EAM (force field) gives Ni10PtFe in C2/m, no. 12 (-1.6% [010] uniaxial strain) a mean atomic volume of 11 Å³/atom.
optPBE-vdW gives Al2PAs in P-4m2, no. 115 (+1.2% [001] uniaxial strain) a mean atomic volume of 22 Å³/atom.
r²SCAN+D3(BJ)-ATM predicts that Hf2SiGeO8 in I-4m2, no. 119 has a mean atomic volume of 11 Å³/atom.
r2SCAN predicts that Ru2LaSiAs in I4mm, no. 107 (at a pressure of 2 GPa) has a lattice parameter a of 4.208 angstrom, a unit-cell parameter c of 10.12 angstrom, a mass density of 8.232 g/cm3, a mean nearest-neighbour distance of 2.556 angstrom, a minimum distance from La to its nearest neighbors of 3.252 angstrom and a longest La–X distance (X = first-shell neighbor) of 4.208 angstrom.
r²SCAN+SOC predicts that AlTi2C in R3m, no. 160 (remark: doubtful: it includes the strain energy of another functional's geometry) has a ΔH_f of -0.8 eV/atom.
HSE06 predicts that Be5STe4 in R3m, no. 160 has a mean atomic volume of 21 Å³/atom.
r2SCAN gives AlGa2AsO7 in Cm a ΔH_f of -2.1 eV/atom.
PET-MAD-S 1.6 (machine-learned potential) predicts that Ga2Al3P2Bi3 in R3m, no. 160 has an elastic constant C44 of 27.60 GPa, a VRH Poisson's ratio of 0.265, a polycrystalline P-wave velocity of 4.129 km s⁻¹, a shear sound speed (polycrystalline) of 2.334 km s⁻¹ and a Debye temperature from elastic constants of 257.6 K.
rev-vdW-DF2 predicts that V2Ag in Fmmm has a density of electronic states g(E) within roughly 0.2 eV on either side of the Fermi level of 0.940 states/eV per atom and a mean Fermi speed of 2.749 10⁵ m/s.
HSE06+D3(BJ) gives In2Mg2Se3Te2 in P-3m1, no. 164 (remark: doubtful: it includes the strain energy of another functional's geometry) a ΔH_f of -0.9 eV/atom.
MACE-MPA-0 (machine-learned potential) predicts that CuNiSr2Sb2 in P-6m2, no. 187 (ε_biax = +1.2% in the (0001) plane) (remark: without LO-TO splitting) has a highest Γ-point phonon frequency of 163 cm-1.
HSE06 gives Cd2Ge in Fm-3m, no. 225 a density of electronic states g(E) within roughly 0.2 eV on either side of the Fermi level of 0.188 states/eV per atom, a mean Fermi speed of 9.985 10⁵ m/s, a modulus of rigidity (Hill average) of 17.53 GPa, an E_VRH of 47.28 GPa, an elastic constant C11 of 71.97 GPa and an elastic constant C12 of 42.01 GPa.
LAK predicts that PtTiSi in P6_3mc, no. 186 has a density of electronic states g(E) within roughly 0.2 eV on either side of the Fermi level of 0.312 states/eV per atom.
r2SCAN gives CaYZn4 in Immm a lattice parameter a of 4.426 angstrom, a lattice constant b of 7.276 angstrom, a unit-cell parameter c of 7.659 angstrom, a mass density of 5.259 g/cm3 and a mean nearest-neighbour distance of 2.732 angstrom.
LMBJ gives Zn8S7Se in P3m1, no. 156 a theoretical electronic band gap of 3.1 eV.
rev-vdW-DF2 predicts that NS in P21/c (at 6 GPa) has a mean atomic volume of 14 Å³/atom.
LAK gives D022 Ni3V in I4/mmm, no. 139 (-0.8% [001] uniaxial strain) a density of electronic states g(E) within roughly 0.2 eV on either side of the Fermi level of 0.578 states/eV per atom and a mean Fermi speed of 2.994 10⁵ m/s.
r2SCAN predicts that HfIn2MgO6 in R3, no. 146 (remark: without LO-TO splitting) has a highest Γ-point phonon frequency of 669 cm-1.
OFR2 predicts that Al3N2As in P3m1, no. 156 has a density of electronic states g(E) within roughly 0.2 eV on either side of the Fermi level of 0.169 states/eV per atom.
HSE06 predicts that Ag2TeBr4I2 in I4/m (on the lattice of K2TeBr4I2) has a mean nearest-neighbour distance of 2.902 angstrom and a mean bond length between the Ag site and its 8 nearest neighbours of 3.627 angstrom.
r2SCAN gives TaZn4PN6 in Cm, no. 8 (remark: doubtful) an effective mass of electrons of 0.93 m₀.
r2SCAN predicts that Al3In3NP5 in P3m1, no. 156 (+0.5% [1-100] uniaxial strain) has a frequency of the lowest Γ-point optical mode (negative values denote imaginary frequencies) of 39.64 cm-1.
r2SCAN predicts that NaAsS2 in Cc, no. 9 (remark: doubtful) has a harmonic mean of the directional hole effective masses of 1.074 m₀.
r2SCAN predicts that Ti2CaSrO6 in Imm2, no. 44 has a frequency of the lowest Γ-point optical mode (negative values denote imaginary frequencies) of -82.03 cm-1.